First-principles data

SevenNet-0 (machine-learned potential) gives InGaNSb (No. 156) (remark: doubtful: it relaxed to a cell whose proportions differ from the given one's by over 8%; without LO-TO splitting) a highest Γ-point phonon frequency of 361 cm^-1.
DFT-PBEsol predicts that La2FeAlO6 (No. 123) (remark: doubtful) has a max. atomic spin moment ms of 2.033 μ_B.
DFT (r2SCAN) predicts that SrFeNO2 (No. 123) (P = 7.5 GPa) has a magnetic moment per atom of 0.49 Bohr magnetons per atom.
WC gives SiO2 (No. 46) (+1.6% biaxial strain parallel to (001), zero out-of-plane strain) (remark: doubtful) a directionally averaged hole effective mass (harmonic mean) of 5.183 m0.